Calculated properties

indium β-alumina (Al$_{11}$InO$_{17}$), +2% biaxial strain in (10$\bar{1}$0), no Poisson relaxation
functional: DFT-PBEsol
computed electronic band gap: 3.77 eV

Cd2Mg6S5Te3 in P3m1, +0.5% biaxial strain in the (0001) plane
functional: optB88-vdW
computed electronic band gap: 0.68 eV

Ba$_{2}$S$_{2}$Te$_{2}$Zr in #139, ε_[001] = +3%, uniaxial
functional: PBE0-1/3
computed electronic band gap: 1.74 eV

Al$_{2}$NbPtTa$_{4}$ in #6, at the lattice parameters of NbMo$_{4}$PtAl$_{2}$
functional: HSEsol+SOC
computed electronic band gap: 0.00 eV